First-principles data

vdW-DF2 gives WC-type NbN a DOS near E_F (about ±0.4 eV) of 0.146 states/eV per atom. r²SCAN predicts that Sn-site Be in SnTa₃ [Pm3̄n, cubic] (1 in 8) has a DOS near E_F (about ±0.4 eV) of 0.967 states/eV per atom. r2SCAN+rVV10 predicts that Ga substituting for Au in RhNiAuIn [F-43m] (1 in 8) has a DOS near E_F (about ±0.4 eV) of 0.487 states/eV per atom. rVV10 predicts that Sn₂Hf₃Se₅Te₅ [P1, triclinic] has a DOS near E_F (about ±0.4 eV) of 0.348 states/eV per atom. PBEsol gives O-site H in Bi₃Se₃O [P6₃/m, hexagonal] (1 in 4) (remark: doubtful) a DOS near E_F (about ±0.4 eV) of 0.387 states/eV per atom. HSE06 gives a neutral In self-interstitial in In₅Sr [F4̄3m, cubic] (24-atom cell) a DOS near E_F (about ±0.4 eV) of 0.415 states/eV per atom. r2SCAN+SOC gives Ba8AuN2 [C2/m] a DOS near E_F (about ±0.4 eV) of 0.847 states/eV per atom. OFR2 predicts that Bi₂La₃S [P3̄m1, trigonal] has a DOS near E_F (about ±0.4 eV) of 0.372 states/eV per atom. LAK predicts that CoTa₂ [I4/mcm, tetragonal] has a DOS near E_F (about ±0.4 eV) of 0.856 states/eV per atom. rVV10 gives Te-site Bi (site 1 of 3) in TiHf₂Se₃Te₃ [P3m1, trigonal] (1 in 12) a DOS near E_F (about ±0.4 eV) of 0.353 states/eV per atom. HSE06 gives Ir₃Nb₂Mg [P4/mmm, tetragonal] a DOS near E_F (about ±0.4 eV) of 0.605 states/eV per atom. PBEsol predicts that Ni-site Mn in NiIr₉Fe₂ [P4/mmm, tetragonal] (1 in 4) (remark: doubtful) has a DOS near E_F (about ±0.4 eV) of 1.133 states/eV per atom, a spin polarization ratio near the Fermi energy of 6.22 % and a maximum atom-resolved spin moment of 2.183 Bohr magnetons. HSE06 predicts that a neutral Y antisite on the Mg site (site 1 of 3) in Y₄Mg₅Ca [P4/mmm, tetragonal] (40-atom cell) has a DOS near E_F (about ±0.4 eV) of 0.805 states/eV per atom. r²SCAN gives O substituting for N in HfMoN [P4/nmm] (1 in 8) a DOS near E_F (about ±0.4 eV) of 0.353 states/eV per atom. PBEsol predicts that Al-site Mg (site 1 of 2) in D022 Al₃V (1 in 27) has a DOS near E_F (about ±0.4 eV) of 0.336 states/eV per atom. optB86b-vdW predicts that D024 Pd₃Ti [P6₃/mmc, hexagonal] has a DOS near E_F (about ±0.4 eV) of 0.531 states/eV per atom. PBEsol gives Al substituting for Ge in Ti2Ge [I4/mcm] (1 in 8) a DOS near E_F (about ±0.4 eV) of 0.743 states/eV per atom. r²SCAN predicts that a neutral La antisite on the Zn site (14-fold site) in Zn₃PtLa₄ [P4/mmm, tetragonal] (32-atom cell) has a DOS near E_F (about ±0.4 eV) of 0.853 states/eV per atom. PBEsol predicts that a neutral vacant Pt site (10-fold site) in AlPtHf [P6̄2c, hexagonal] (36-atom cell) has a DOS near E_F (about ±0.4 eV) of 0.445 states/eV per atom. HSE06 gives a neutral vacant N site in Zr₅BN₄ [I4/m, tetragonal] (30-atom cell) a DOS near E_F (about ±0.4 eV) of 0.233 states/eV per atom. HSE06 predicts that V₅Se₂S₂ [C2/m, monoclinic] has a DOS near E_F (about ±0.4 eV) of 0.443 states/eV per atom. r²SCAN gives VMoC [P3m1] a DOS near E_F (about ±0.4 eV) of 0.476 states/eV per atom. PBEsol gives a neutral Sr self-interstitial in ScSrSb [P4/nmm, tetragonal] (24-atom cell) a DOS near E_F (about ±0.4 eV) of 1.142 states/eV per atom. rSCAN gives a neutral Al vacancy (8-fold site) in Ru2CoAl3 [P4/mmm] (24-atom cell) a DOS near E_F (about ±0.4 eV) of 0.798 states/eV per atom.